Computed values

| crystal | method | E − E_start [eV] |
|---|---|---|
| Si: the Si(001) surface with 4 N and 2 H added, structure 8160f4 | PBEsol | -0.56 |
| SiO2: α-quartz with 2 F and 2 H added, and 1 O removed, in charge state +2, structure 66652e | PBEsol | -0.31 |
| HfO2: polar orthorhombic HfO2 with 1 La, 1 O, 1 Y and 2 H added, and 2 Hf removed, in charge state −2, structure ff9621 | PBEsol | -0.76 |
| GaN: GaN with 3 N removed, in charge state +2, structure 4b7682 | r²SCAN | -0.12 |
| Cu: the Cu(100) surface with 2 Cu and 1 Si added, structure c62efa | PBEsol | -0.43 |